Computed values

1. ordered In0.25Al0.75P (P-43m), Ag_In center, ordered alloy: r²SCAN distance from the Ag atom to its nearest neighbour, P (charge -1) 2.47 Å, displacement of the Ag atom from the lattice site (charge -1) 0.01 Å, distance from the Ag atom to its nearest neighbour, P (charge -2) 2.47 Å, displacement of the Ag atom from the lattice site (charge -2) 0.00 Å